Computed values

PBEsol ΔSCF on r2SCAN+rVV10 geometries run on amorphous HfO2 with a surface OH density of 6.7 nm⁻², C atom (bonded to 3 H and C; one of 2 alike) of intact adsorbed acetone, surface coverage 0.84 nm⁻² (remark: its lab check passed, but had no case like this; one small patch, and a learned potential made the glass; a bond of the surface opens) finished: C 1s BE (vs. E_vac of the adsorbate-free surface, one-point calibration to experiment) = 289.20 eV
HSE06 ΔSCF on r2SCAN+rVV10 geometries run on clean (110)-oriented GaAs surface, C atom (bonded to 3 H and Si; one of 3 alike) of intact adsorbed SiMe3(NMe2), surface coverage 0.74 nm⁻² (remark: its lab check passed, but had no case like this) finished: C 1s BE (vs. E_vac of the adsorbate-free surface, one-point calibration to experiment) = 289.58 eV
PBEsol ΔSCF on r2SCAN+rVV10 geometries run on amorphous SiO2 surface at a coverage of 4.1 Si-CH3 groups per nm², C atom (in a molecule with no bond to the surface; bonded to H and 2 C) of intact adsorbed hexafluoroacetylacetone (enol), surface coverage 0.69 nm⁻² (remark: its lab check passed, but had no case like this; one small patch, and a learned potential made the glass; at best metastable, as a reacted form is lower) finished: C 1s BE (vs. E_vac of the adsorbate-free surface, one-point calibration to experiment) = 290.46 eV
PBEsol ΔSCF on r2SCAN+rVV10 geometries run on clean (0001) surface of ruthenium, C atom (in C4H12N2Ti; bonded to 3 H and N; one of 4 alike) of the adsorbed product of the step Ti(NMe2)3* → Ti(NMe2)2* + NMe2* (earlier: Ti(NMe2)4 dissociates at its bond to NMe2), surface coverage 0.99 nm⁻² (remark: its lab check passed, but had no case like this; the product may have lower forms) finished: C 1s binding energy (referenced to the Fermi level, calibrated to one measured line) = 285.28 eV
RPBE ΔSCF on r2SCAN+rVV10 geometries run on clean (110) surface of molybdenum, C atom (bonded to 3 H and C; one of 3 alike) of intact adsorbed (2,4-dimethylpentadienyl)(ethylcyclopentadienyl)ruthenium, surface coverage 0.89 nm⁻² (remark: its lab check passed, but had no case like this; partly dissociated, with a bond stretched by over 18%; the hole is probably overscreened in this small cell; a charge-transfer final state, so the main line may lie higher) finished: C 1s binding energy (referenced to the Fermi level, calibrated to one measured line) = 285.83 eV
r2SCAN ΔSCF on r2SCAN+rVV10 geometries run on amorphous Si2N2O with 1.7 NH2, 3.4 OH and 3.4 NH per nm², C atom (in C5HF6O2, which has no bond to the surface; bonded to O and 2 C; one of 2 alike) of reacted hexafluoroacetylacetone (enol) (split into C5HF6O2 (with no bond to the surface) and H (on N)), surface coverage 0.85 nm⁻² (remark: its lab check passed, but had no case like this; one small patch, and a learned potential made the glass; the surface is metastable, as it has a lower form; other products may be lower) finished: C 1s BE (vs. E_vac of the adsorbate-free surface, one-point calibration to experiment) = 291.73 eV
PBEsol ΔSCF on r2SCAN+rVV10 geometries run on bare Cu(111), C atom (bonded to H, N and C; one of 2 alike) of intact adsorbed pyridine, coverage 1.14 per nm² (remark: its lab check passed, but had no case like this) finished: C 1s binding energy (referenced to the Fermi level, calibrated to one measured line) = 285.30 eV
RPBE ΔSCF on r2SCAN+rVV10 geometries run on gaseous 1,3-butadiene, C atom (bonded to 2 H and C; one of 2 alike), isolated molecule finished: vacuum-referenced C 1s core-level binding energy calibrated against one experimental peak = 290.05 eV, ΔBE(C 1s) vs. gas-phase CH4 (reference C bonded to 4 H) = -0.79 eV
r2SCAN ΔSCF on r2SCAN+rVV10 geometries run on clean a-InGaZnO4 slab, C atom (bonded to H and 2 C) of intact adsorbed hexafluoroacetylacetone (enol), surface coverage 0.86 nm⁻² (remark: its lab check passed, but had no case like this; one small patch, and a learned potential made the glass; at best metastable, as a reacted form is lower; a bond of the surface opens) finished: C 1s BE (vs. E_vac of the adsorbate-free surface, one-point calibration to experiment) = 290.50 eV
PBEsol ΔSCF on r2SCAN+rVV10 geometries run on Si(100)-(2×1) with every dimer capped by one OH and one H, the OH groups aligned on one side of the row, C atom (in C5H9N2, which has no bond to the surface; bonded to H, C and N; one of 2 alike) of reacted 1,3-dimethylimidazol-2-ylidene (turned into C5H9N2 (with H from the slab, with no bond to the surface)), surface coverage 0.85 nm⁻² (remark: other products may be lower; less sure, as electrons probably drifted into a level that the hole pulls down) finished: C 1s BE (vs. E_vac of the adsorbate-free surface, one-point calibration to experiment) = 291.69 eV
r2SCAN ΔSCF on r2SCAN+rVV10 geometries run on clean (110)-oriented NiAl surface, C atom (bonded to 3 H and O) of intact adsorbed SiMe3(OMe), surface coverage 1.08 nm⁻² (remark: its lab check passed, but had no case like this; the hole is probably overscreened in this small cell) finished: C 1s binding energy (referenced to the Fermi level, calibrated to one measured line) = 286.52 eV
HSE06 ΔSCF on r2SCAN+rVV10 geometries run on pristine (0001) facet of α-phase Al2O3, C atom (bonded to H, O and 2 C) of intact adsorbed iPrOH, surface coverage 0.73 nm⁻² finished: C 1s BE (vs. E_vac of the adsorbate-free surface, one-point calibration to experiment) = 292.88 eV
PBEsol ΔSCF on r2SCAN+rVV10 geometries run on clean (110)-oriented RuAl surface, C atom (in C14H17Ru; bonded to 2 C and Ru, and to Ru of the surface) of reacted Ru(EtCp)2 (split into C14H17Ru (on Al and Ru) and H (on Ru)), surface coverage 1.00 nm⁻² (remark: its lab check passed, but had no case like this; other products may be lower) finished: C 1s binding energy (referenced to the Fermi level, calibrated to one measured line) = 284.54 eV
HSE06 ΔSCF on r2SCAN+rVV10 geometries run on bare (100)-oriented germanium surface with asymmetric dimers in a primitive (2×2) pattern, C atom (in CH3; bonded to 3 H, and to Ge of the surface) of reacted AlMe2Cl (split into CH3AlCl (on Ge) and CH3 (on Ge)), surface coverage 0.78 nm⁻² (remark: its lab check passed, but had no case like this; other products may be lower) finished: C 1s BE (vs. E_vac of the adsorbate-free surface, one-point calibration to experiment) = 288.41 eV
r2SCAN ΔSCF on r2SCAN+rVV10 geometries run on clean (110) surface of tungsten, C atom (in C5O5W; bonded to O and W, and to 3 W of the surface; C-O 1.29 Å, C-W 2.12 Å, C-surface W 2.22 to 2.43 Å) of reacted W(CO)6 (split into C5O5W (on W) and CO (on W)), surface coverage 0.88 nm⁻² (remark: its lab check passed, but had no case like this; other products may be lower) finished: C 1s binding energy (referenced to the Fermi level, calibrated to one measured line) = 284.79 eV
r2SCAN ΔSCF on r2SCAN+rVV10 geometries run on ZnO(0001) (wurtzite, hydroxylated, 5.6 bridging OH/nm²), C atom (bonded to 2 O and C, and to O of the surface) of intact adsorbed acetic acid, surface coverage 0.92 nm⁻² (remark: the slab has an unscreened polarization field; the slab's own field lowers the top's lines by roughly 0.2 eV against the substrate's; at best metastable, as a reacted form is lower; a bond of the surface opens) finished: C 1s BE (vs. E_vac of the adsorbate-free surface, one-point calibration to experiment) = 291.98 eV
HSE06 ΔSCF on r2SCAN+rVV10 geometries run on hydrogen-passivated Si0.5Ge0.5(100)-2×1 surface (one H on each dimer atom), C atom (in C5H13AlO; bonded to H, O and 2 C) of reacted AlMe2(OiPr) (inserted into a surface Ge-Si bond), surface coverage 0.82 nm⁻² (remark: its lab check passed, but had no case like this; one random arrangement of the alloy; other products may be lower; less sure, as electrons probably drifted into a level that the hole pulls down) finished: C 1s BE (vs. E_vac of the adsorbate-free surface, one-point calibration to experiment) = 291.91 eV